First-principles data

Task: estimate the DFT (LDA) result for ordered Cs0.5Rb0.5O (C222_1, #20) (remark: doubtful: it includes the strain energy of another functional's geometry).
Answer: excess enthalpy over a mechanical mixture of Cmce CsO and Cmce RbO 5.670 meV/atom